Simulation summary

Q: What does rev-vdW-DF2 give for MoCp2Cl2 adsorbed on Mo(110) precovered with 9.1 O per nm² (1.75 nm² cell)?
A: The shortest adsorbate-to-substrate Cl–Mo bond distance is 2.57 Å, the longest Mo–C bond in the adsorbed species is 2.39 Å, the largest C-C bond length inside the adsorbate is 1.44 Å and the longest Mo–Cl bond in the adsorbed species is 2.61 Å.